{"formula": "CoRh4", "sg": "I4/m", "case": "keeping the IrRh4 lattice", "xc": "optB88-vdW", "magnetic moment [μ_B/atom]": 0.4}
{"formula": "Sr2CrTaO6", "sg": "P4/mbm", "xc": "r2SCAN meta-GGA", "remark": "not the ground state", "magnetic moment [μ_B/atom]": 0.3}
{"formula": "Rb2MnI6", "sg": "Fm-3m", "case": "keeping the K2MnI6 lattice", "xc": "r2SCAN meta-GGA", "magnetic moment [μ_B/atom]": 0.3}
{"formula": "Pd2Ni", "sg": "P-3m1", "xc": "DFT (PBEsol)", "magnetic moment [μ_B/atom]": 0.5}
{"formula": "Nb2Cr2CN2", "sg": "Imm2", "xc": "DFT (PBEsol)", "remark": "doubtful", "magnetic moment [μ_B/atom]": 0.2}
{"formula": "Co3CuNi4", "sg": "Cm", "case": "(001) in-plane biaxial strain of -1.5%", "xc": "HSE06 hybrid DFT", "magnetic moment [μ_B/atom]": 1.1}
{"formula": "Nb4ZrFe5", "sg": "P4/mmm", "case": "under an applied pressure of 6 GPa", "xc": "r2SCAN+rVV10", "magnetic moment [μ_B/atom]": 0.5}
{"formula": "Ta2VPd9", "sg": "P4/mmm", "xc": "r2SCAN meta-GGA", "magnetic moment [μ_B/atom]": 0.3}
{"formula": "TaV3O8", "sg": "R-3", "xc": "r2SCAN+SOC", "magnetic moment [μ_B/atom]": 0.3}
{"formula": "SrMg2NiF8", "sg": "P2/m", "case": "spins 120° spiral", "xc": "rVV10+U", "magnetic moment [μ_B/atom]": 0.0}
{"formula": "B2 MnPd", "sg": "Pm-3m", "case": "(001) in-plane biaxial strain of -1.2%", "xc": "PBEsol+SOC", "remark": "not the ground state", "magnetic moment [μ_B/atom]": 2.2}
{"formula": "FePdPt2Ni4", "sg": "P-4m2", "xc": "PBEsol+SOC", "magnetic moment [μ_B/atom]": 0.8}
{"formula": "Hf2TiCrN4", "sg": "Imma", "xc": "r2SCAN meta-GGA", "magnetic moment [μ_B/atom]": 0.3}
{"formula": "Cr2Al", "sg": "P-3m1", "case": "collinear up-up-down state", "xc": "HSE06 hybrid DFT", "magnetic moment [μ_B/atom]": 0.0}
{"formula": "TaCoSe5", "sg": "Cmcm", "case": "keeping the TaCoTe5 lattice", "xc": "HSE06 hybrid DFT", "magnetic moment [μ_B/atom]": 0.3}
{"formula": "Ni2Au", "sg": "P-3m1", "case": "on the lattice of Rh2Au", "xc": "DFT-LDA", "remark": "doubtful", "magnetic moment [μ_B/atom]": 0.4}